Simulation summary

## Cu2I6LiSb (P4/m)
hybrid DFT (HSE06) results
calculated smallest direct gap: 0.426 eV

## TiCo2Ga intermetallic (P4/mmm)
MACE-MPA-0 (machine-learned potential) results
shear modulus (Hill average): 73.84 GPa
Young's modulus (Hill average): 193.9 GPa
elastic constant C11: 257.9 GPa
elastic constant C12: 97.46 GPa
elastic constant C13: 156.6 GPa
elastic constant C33: 223.6 GPa

## barium strontium hafnium oxide (BaSrHf2O6) (P4/mmm)
HSE06@PBE results
calculated band gap: 5.5 eV

## InGa3O6 (Cm)
DFT (PBE) results
lattice constant a: 12.53 Å
lattice constant b: 3.157 Å
lattice constant c: 6.136 Å
density: 5.936 g/cm³
mean distance to the nearest neighbour: 1.929 Å
β of the conventional cell: 104.6 °